DFT results

At the r2SCAN level, Nb5Ni [Cmmm] (at 20 GPa) shows a largest Ni–ligand distance in the first coordination shell of 3.203 Å and a volume change of -8.812 %. At the r2SCAN level, monoclinic BaCaNi [P21/m, No. 11] (uniaxial strain ∥ [100]: +1%) shows a largest Ni–ligand distance in the first coordination shell of 2.421 Å and a mean strain normal to the load axis of -0.312 %. At the r2SCAN level, NbNi3 [Pmmn] (+2% uniaxial strain along [010]) shows a largest Ni–ligand distance in the first coordination shell of 2.683 Å and a mean strain normal to the load axis of -0.562 %.